When Al diffusion along the Σ19 (116)[1-10] symmetric tilt grain boundary in bcc Mo is calculated with RPBE (remark: the same calculation in r2SCAN missed its lab check), the migration barrier of the pair of substitutional Al and a vacancy on Mo sites (along [1-10]) is 1.32 eV and the migration barrier of the Al interstitial or interstitialcy (along [1-10]) is 1.17 eV.